With DFT-r2SCAN, we obtain for SrHfO3 in Pnma (remark: without LO-TO splitting) an ω_max(Γ) of 814 cm-1.
Calculations on lanthanum oxyorthosilicate in P2_1/c with DFT-HSE06 (remark: without LO-TO splitting) yield an ω_max(Γ) of 1010 cm-1.
With DFT-HSE06, we obtain for Gd2GaAlO6 in P2_1/c (remark: without LO-TO splitting) an ω_max(Γ) of 714 cm-1.
Calculations on thallium tungstate in P-1 with r2SCAN+U (remark: without LO-TO splitting) yield an ω_max(Γ) of 825 cm-1.
With DFT-r2SCAN, we obtain for gadolinium pyrosilicate in Pnma (remark: without LO-TO splitting) an ω_max(Γ) of 1040 cm-1.
Calculations on Hf2ZrO6 in P2_1/c with DFT-r2SCAN (remark: without LO-TO splitting) yield an ω_max(Γ) of 801 cm-1.
Calculations on yttrium oxytungstate in P2_12_12_1 with DFT-HSE06 (remark: without LO-TO splitting) yield an ω_max(Γ) of 864 cm-1.
With DFT-r2SCAN, we obtain for NdSm2Ta3O12 in P21/c (remark: without LO-TO splitting) an ω_max(Γ) of 863 cm-1.
Calculations on MoTe2O7 in Pmn21 with r2SCAN+rVV10 (remark: without LO-TO splitting) yield an ω_max(Γ) of 920 cm-1.
With DFT-HSE06, we obtain for Ca2HfGeO6 in P2_1/c (remark: without LO-TO splitting) an ω_max(Γ) of 815 cm-1.
Calculations on Tm2Hf2O7 in P1 with DFT-HSE06 (remark: without LO-TO splitting) yield an ω_max(Γ) of 815 cm-1.
With DFT-HSE06, we obtain for lanthanum oxysulfate in C2/c (remark: without LO-TO splitting) an ω_max(Γ) of 1179 cm-1.
With r2SCAN+U, we obtain for Li4Be3V3O12Cl in P-43n (remark: without LO-TO splitting) an ω_max(Γ) of 953 cm-1.
Calculations on PZT 50/50 in P4mm with DFT-HSE06 (remark: without LO-TO splitting) yield an ω_max(Γ) of 788 cm-1.
With DFT-HSE06, we obtain for pseudobrookite-type Sc2TiO5 (remark: without LO-TO splitting) an ω_max(Γ) of 793 cm-1.
Calculations on FeSi22O44(PO4) in P1 with DFT-r2SCAN (remark: without LO-TO splitting) yield an ω_max(Γ) of 1234 cm-1.
Calculations on Pb4ZnBeSi4O14 in P-4 with DFT-r2SCAN (remark: without LO-TO splitting) yield an ω_max(Γ) of 1031 cm-1.
With DFT-r2SCAN, we obtain for Ba3Si2O7 in P2_1/c (remark: without LO-TO splitting) an ω_max(Γ) of 1000 cm-1.